Formula, Space group, Case, lab value, Functional, Calculated widest gap near the Fermi level [eV], Calculated gap between filled and empty levels [eV]
Sb2Se2Te, R3m, "neutral Sb vacancy (V_{Sb}) (next to 3 Se and 3 Te), supercell size: 35 atoms", -, r²SCAN+rVV10, 0.227, 0.000
ordered Sn0.2Si0.8C, P3m1, -, -, DFT-PBE, 0.993, 0.993
ordered ZnSe0.5Te0.5, P3m1, -, "ZnSe0.5Te0.5 (alloy, F-43m): band gap 2.3 eV", PBE0@PBE, 2.248, 2.248
AsSbSTe2, -, "neutral S vacancy (V_{S}) in a sheet, in-plane strain ε_xx = ε_yy = +1.5%, 35 atoms per cell", -, DFT-PBEsol, 0.466, 0.133